DFT results

At the PBEsol level, randomly placed Al vacancies in PtAl2 (Fm-3m) (5.8 per 100 lattice sites, or 9% of the Al sites) (remark: the lattice partly rebuilt itself on relaxing; a cell changed shape, which a film might not allow) shows a shortest Pt–Pt distance of 2.71 Å, a minimum Pt–Al nearest-neighbor distance of 2.42 Å and a shortest Al–Al distance of 2.60 Å.